Computed values

r²SCAN predicts that Hf₂AuC (P4/nmm, no. 129) has a shear modulus of 96 GPa and a Young's modulus of 244 GPa.

DD-r2SCANH with spin-orbit coupling gives BaPbHf₂O₆ (Fm3̄m, no. 225) a theoretical band gap of 4.5 eV.